First-principles data

rhombohedral B2 Ba2 Mg1 O6 (space group #166) by r2SCAN -> G 28 GPa, elastic modulus 76 GPa
CsAlS2 (space group C2/c) by r²SCAN+rVV10 -> calculated smallest direct band-gap energy E$_{g}$,dir 4.14 eV
monoclinic Be1 Br1 Cl1 (space group #12) by HSE06 -> calculated smallest direct band-gap energy E$_{g}$,dir 7.23 eV
cubic Br2 Pb1 (space group #225) by HSE06 -> calculated smallest direct band-gap energy E$_{g}$,dir 3.91 eV [experiment: Br2 Pb1 (Pnma): band gap 4.23 eV (from exciton spectrum)]
tetragonal Fe1 K2 Ni1 O4 (space group #82) by r²SCAN+U -> maximum local moment m$_{max}$ 3.64 μB, μ_0M_s 0.19 T, energetic preference for ferromagnetism over the lowest-lying alternative ordering -294 meV per magnetic atom
monoclinic Ge1 N2 Sn1 Sr3 (space group #11) by PBEsol -> average volume per atom 23.1 Å³/atom
ScPS4 (space group P-1) by r²SCAN+D4 -> ΔE$_{f}$ -1.10 eV/atom
orthorhombic Ag1 S2 Sc1 (space group #20) by r²SCAN+rVV10 -> minimum optical phonon frequency at q = 0 26 cm-1, highest zone-centre vibrational frequency including the LO shift 381 cm-1
MgAl2Te2S2 (space group P-3m1) by r2SCAN -> m$_{e}$* 0.35 m0
K2WP2 (space group Ibam) by r²SCAN+rVV10 -> crystallographic density D$_{x}$ 3.88 g/cm3, E$_{coh}$ 3.94 eV/atom
trigonal Cu1 Mn1 Na1 S2 (space group #156) by r²SCAN+rVV10 -> maximum eigenvalue of the hole effective-mass tensor 26.91 m0, energy separation between the highest and second-highest valence bands at the VBM k-point 0.03 eV, minimum interband spacing to the next-higher band over near-edge electron states 0.02 eV, minimum VB1–VB2 splitting over states near the VBM 0.00 eV
β-MgH$_{2}$ (space group #205) by r2SCAN -> ΔE$_{f}$ -0.23 eV/atom [experiment: MgH2 (P42/mnm): formation enthalpy -74 kJ/mol, or -0.256 eV/atom (298 K)]
orthorhombic Au1 Cl1 (space group #67) by vdW-DF-cx -> average volume per atom 25.0 Å³/atom
monoclinic Cl1 Li1 S4 (space group #5) by r²SCAN+rVV10 -> crystallographic density D$_{x}$ 1.78 g/cm3, ΔE vs. competing phases 85 meV per atom, E$_{coh}$ 3.16 eV/atom
rhombohedral Na4 Nb3 O12 Sb1 (space group #148) by r2SCAN -> crystallographic density D$_{x}$ 4.84 g/cm3, ΔE vs. competing phases 11 meV per atom, E$_{coh}$ 5.50 eV/atom
BaMg2Ge2 (space group I4/mmm) by r2SCAN -> magnetization M 0.00 Bohr magnetons per atom
RbZrCl5 (space group C2/m) by r²SCAN+rVV10 -> average volume per atom 27.7 Å³/atom
tetragonal F1 O2 Os1 (space group #123) by r²SCAN+rVV10 -> magnetization M 0.00 Bohr magnetons per atom
tetragonal Ba1 Br4 Cd2 I2 (space group #139) by r²SCAN+rVV10 -> ΔE$_{f}$ -1.26 eV/atom
trigonal Nd2 O6 U1 (space group #164) by r2SCAN -> ε$_{s}$ 19.3
Ti2Mo2AlC3 (space group P63/mmc) by r2SCAN -> magnetization M 0.00 Bohr magnetons per atom
orthorhombic Ga1 Sn1 Sr2 (space group #38) by PBEsol with the coupling to phonons -> electronic heat capacity coefficient γ$_{el}$ 4.12 mJ/(mol K²)
monoclinic In1 Nb1 O4 (space group #13) by the Bethe-Salpeter equation (on r²SCAN's bands) -> E$_{b}$^BSE (lowest singlet exciton) 0.745 eV, energy offset ΔE of the lowest optically bright exciton from the lowest singlet state 104 meV, total oscillator strength per unit volume of the lowest-energy bright exciton 0.77 per nm³, f$_{osc}$ (first bright exciton, optimal polarization) 2.3 per nm³, exciton singlet–triplet splitting 96.9 meV
cubic Cl1 Rh1 S1 (space group #216) by r2SCAN -> crystallographic density D$_{x}$ 4.47 g/cm3, ΔE vs. competing phases 6 meV per atom, E$_{coh}$ 3.98 eV/atom